{"formula": "Cmcm NbB(001) on P31c Si3N4(10-10)", "xc": "r2SCAN+rVV10", "remark": "this method failed a lab check: work of separation", "ideal work of separation [J m⁻²]": 3.19}
{"formula": "P63/mcm Ti5Si3(0001) on P63/mmc Cr2AlC(0001)", "xc": "r2SCAN+rVV10", "ideal work of separation [J m⁻²]": 5.06, "shortest interatomic distance across the interface [angstrom]": 2.42, "work function of Ti5Si3 minus that of Cr2AlC [eV]": -0.31}
{"formula": "CoSi2(111)/Si(111) interface (type A) with interstitial H", "case": "1.95·10¹⁴ at./cm²", "xc": "HSE06", "remark": "the contact is strongly strained; an idealized interface; the same calculation in r2SCAN failed its lab check", "segregation energy from bulk Si [eV]": -1.02, "interfacial segregation energy relative to bulk CoSi2 [eV]": 0.02, "partition energy in CoSi2 relative to Si [eV]": -1.04}
{"formula": "crystalline Zr–a-Al2O3 interface", "xc": "r2SCAN", "remark": "a learned potential made the glass; this method failed its lab check", "Φm,eff [eV]": 3.602}